{"formula": "Cd5S4Se", "sg": "Imm2", "case": "(1 0 0)-oriented surface, 4.2 Å film", "xc": "r²SCAN", "remark": "doubtful: it includes the strain energy of another functional's geometry", "specific surface energy [J/m2]": 0.37}
{"formula": "ZrCoH3 (zirconium cobalt trihydride)", "sg": "Cmcm", "case": "(1 0 0)-oriented surface, 3.5 Å film", "xc": "PBEsol", "specific surface energy [J/m2]": 1.80}